Simulation summary

Mg on Hf's site next to a vacancy of O in monoclinic HfO2 [P21/c] (charge +1, spin 1/2, on the O site with 3 Hf at a mean 2.08 Å, about C1 symmetry, nucleus: O with 3 Hf at 2.04 to 2.17 Å, 2.58 Å from the atom with the most spin) was studied in HSE06 (remark: this charge is never the stable one), where its isotropic ¹⁷O hyperfine constant A_iso equals -16.8 MHz, its anisotropic ¹⁷O hyperfine coupling constant b (A∥ = a + 2b) equals -12.6 MHz, its ∫(ρ↑ − ρ↓) dV over the atom's Voronoi cell equals 0.072 electrons, its l = 0 projected spin population in the atom's PAW sphere equals 0.003 electrons and its p-projected spin magnetization within the atom's PAW sphere equals 0.065 electrons. The Cu_i-N_O associate in quartz (SiO2) [P3_221] (charge +1, spin 1/2, about C1 symmetry, nucleus: O with 2 Si at 1.64 to 1.67 Å and 1 Cu at 2.20 Å, 2.2 Å from the atom with the most spin) was studied in r2SCAN on HSE06 geometries (remark: in a test radical the isotropic part was over 25% off the all-electron value), where its isotropic ¹⁷O hyperfine constant A_iso equals -27.9 MHz and its anisotropic ¹⁷O hyperfine coupling constant b (A∥ = a + 2b) equals -5.35 MHz.